ωB97M-V//ωB97X-D3(BJ) gives the gas-phase dissociative electron attachment e⁻ + PtMe3 → PtMe2 + CH3⁻ (remark: not checked against measurements) a thermodynamic threshold (T = 0 K) of 1.25 eV.
B2GP-PLYP-D3(BJ)//ωB97X-D3(BJ) gives the gas-phase dissociative ionization e⁻ + Hdmamp → CH3C(CH2)(CH3)OH + NMe2⁺ + 2 e⁻ (parent molecule: 1-dimethylamino-2-methyl-2-propanol) (remark: this method's mean absolute error is over its lab check's limit; a ground state's spin is unsure; the ion is taken intact, though it has a lower isomer) a thermodynamic threshold (T = 0 K) of 12.10 eV.
B2GP-PLYP-D3(BJ)//ωB97X-D3(BJ) gives dissociative ionization of gaseous GeCl(NH2)2 into Ge(NH2)2 + Cl⁺ + 2 e⁻ by electron impact (remark: not checked against measurements) a thermodynamic threshold (T = 0 K) of 14.88 eV.
B2GP-PLYP-D3(BJ)//ωB97X-D3(BJ) predicts that gas-phase negative ion formation via e⁻ + AsOCl3 → AsCl3⁻ + O (remark: not checked against measurements) has a thermodynamic threshold (T = 0 K) of 1.20 eV.